DFT results

With DFT-r2SCAN, we obtain for ruthenium interstitial in hydrogenated silicon nitride glass (SiN:H), 20 at.% hydrogen (charge state +3, E$_F$ at midgap, averaged over the lowest-energy site of each cell) (remark: not checked against measurements; the glass is a bond-switching model; charge or spin leaves the guest in some cells; an electronic state is unsure; the guest binds to a flaw of the glass in some cells) a heat of solution relative to bulk Ru of 6.78 eV and a formation energy with μ_Ru set to the energy of an isolated Ru atom of 0.51 eV.
With PBEsol on r²SCAN geometries, we obtain for Co$_{\mathrm{Al}}$ in vanadium aluminium carbide (P6$_3$/mmc) (remark: not checked against measurements) a heat of solution of cobalt (references: bulk Co and bulk Al) of 1.15 eV.
Calculations on interstitial Cu in TaC (Fm-3m) with DFT-r2SCAN (remark: not checked against measurements) yield a heat of solution of Cu from bulk copper of 6.32 eV.
With PBEsol on r²SCAN geometries, we obtain for Pd$_{\mathrm{Ti}}$ in titanium(III) nitride (Fm$\bar{3}$m) (remark: not checked against measurements) a heat of solution of palladium (references: bulk Pd and bulk Ti) of 6.35 eV.
Calculations on W$_{\mathrm{Si}}$ in titanium disilicide (Fddd) with PBEsol on r²SCAN geometries (remark: not checked against measurements) yield a heat of solution of tungsten (references: bulk W and bulk Si) of 2.19 eV.
Calculations on one HCl molecule in densified a-SiO$_2$ (min.-energy site, 1 cell, d(center–nearest atom) = 2.38 Å in pristine glass, min. contact d(H···O) = 1.89 Å) with PBE0-D3(BJ) on r²SCAN+rVV10 geometries (remark: not checked against measurements; the glass is a bond-switching model; for the intact gas, which may also react with the glass) yield a solution energy (relative to the free gas, negative if bound) of 0.27 eV.
Calculations on one Sb interstitial in porous carbon-doped oxide (SiCOH) with a methyl-to-Si ratio of 2/3 (charge state +1, E$_F$ at midgap, averaged over the lowest-energy site of each cell) with PBEsol on r²SCAN geometries (remark: not checked against measurements; the glass is a bond-switching model) yield a heat of solution relative to bulk Sb of 2.82 eV and a formation energy with μ_Sb set to the energy of an isolated Sb atom of -0.28 eV.
With rev-vdW-DF2 on r²SCAN+rVV10 geometries, we obtain for one H2O molecule in amorphous Si$_{44}$N$_{62}$H$_{26}$ (a model of SiN:H at 20 at.% H concentration) (min.-energy site, 1 cell, d(center–nearest atom) = 2.04 Å in pristine glass, min. contact d(O···H) = 1.95 Å) (remark: not checked against measurements; the glass is a bond-switching model; for the intact gas, which may also react with the glass) a solution energy (relative to the free gas, negative if bound) of -0.65 eV.
With rev-vdW-DF2 on r²SCAN+rVV10 geometries, we obtain for one NH3 molecule in hydrogenated amorphous carbon (a-C:H) with 36% H (modelled as C96H54) (at one cell's lowest site, centred 2.12 Å from the nearest atom of the undisturbed glass, closest contact H to C 2.11 Å) (remark: not checked against measurements; the glass is a bond-switching model; for the intact gas, which may also react with the glass) a solution energy (relative to the free gas, negative if bound) of -0.02 eV.
Calculations on one Kr atom in HfSiO$_4$ in the amorphous state (min.-energy site, 1 cell, d(center–nearest atom) = 2.97 Å in pristine glass, min. contact d(Kr···O) = 3.08 Å) with r²SCAN on r²SCAN+rVV10 geometries (remark: not checked against measurements; a learned potential made the glass) yield a solution energy (relative to the free gas, negative if bound) of 0.11 eV.
Calculations on one He atom in H-free amorphous silicon oxycarbide with 9 at.% C (Si$_{42}$C$_{10}$O$_{64}$ model) (min.-energy site, 1 cell, d(center–nearest atom) = 2.94 Å in pristine glass, min. contact d(He···O) = 2.94 Å) with r²SCAN+rVV10 (remark: not checked against measurements; the glass is a bond-switching model) yield a solution energy (relative to the free gas, negative if bound) of -0.04 eV and a zero-point energy (ZPE) contribution to the energy of solution of 0.02 eV.
Calculations on He$_{\mathrm{i}}$ in tantalum(III) nitride (P$\bar{6}$m2) (He dissolved from He gas into its most stable position, adjacent to 3 N and 6 Ta) with PBEsol on rescaled r²SCAN geometries (remark: not checked against measurements) yield an energy of solution ΔE$_{sol}$ (ZPE not included) of 4.93 eV and a ΔE$_{sol}$ (with r2SCAN ZPE correction) of 5.10 eV.